compound, space group, case, method, cohesive energy [eV atom⁻¹], experiment
As1 I3, R-3, after r2SCAN+rVV10 structural relaxation, AFQMC, 2.01, cohesive energy = 1.76 eV per atom (heats of formation)
Au1 Cd1 Cs1 S2, Cmme, -, DFT (r2SCAN), 3.10, -